{"compound": "amorphous SiO2 with 4.1 OH per nm²", "system": "reaction O-H* + RuCp2 → O-Ru(C5H5)* + CpH (RuCp2 = bis(cyclopentadienyl)ruthenium) at a full inhibitor layer of butylphosphonic acid (bound by BuPO3H2 + OH* → PC4H10O3* + H2O; 3.4 per nm²), less one molecule per cell,, 1.45 nm² cell", "method": "rev-vdW-DF2//r2SCAN+rVV10", "remark": "not checked against measurements; an unconfirmed saddle; one patch of a glass that a learned potential made; the slab has a lower form", "transition-state energy relative to the separated reactants [eV]": 1.50, "activation barrier relative to the adsorbed state [eV]": 2.37, "increase in TS energy caused by the inhibitor, relative to the uninhibited surface, each at its best site [eV]": 0.86}